Calculated properties

Task: estimate the a mean-field microkinetic model on rev-vdW-DF2 (worse than guessing on published processes) result for thermal ALD of Ir on Ir(111) using sequential pulses of Ir(C2H4)2(acac), CH3CH2I and H2 (doses: 10 Pa for 2 s then 100 Pa for 10 s then 100 Pa for 10 s, with 5 s purges, acac: acetylacetonate) (remark: this model missed its lab check; the model has no sink for the precursor's carbon, so any that stays limits growth; by-products leave only because the model's crowding weakens their binding; self-limited growth, with solid C favoured).
Answer: net Ir growth per cycle at 200 °C 1.3 atoms/nm² and net Ir growth per cycle at 300 °C 1.4 atoms/nm²

Q: What does a mean-field microkinetic model on rev-vdW-DF2 (worse than guessing on published processes) give for thermal ALD of IrSi on Si-terminated IrSi(011) (axes b < a < c) from IrCp(CO)2, then SiHCl3, then H2 (doses: 10 Pa for 2 s then 100 Pa for 10 s then 100 Pa for 10 s, with 5 s purges) (remark: this model missed its lab check; growth from the precursor alone may be false; the precursor already loosens a ligand as it lands; the model has no sink for the precursor's carbon, so any that stays limits growth; some by-products' volatility is assumed; no growth of IrSi, with solid C favoured; that may be false, as this functional puts deposition too far uphill)?
A: The net Ir growth per cycle at 100 °C is 0.00 atoms/nm² and the net Si growth per cycle at 100 °C is 0.00 atoms/nm².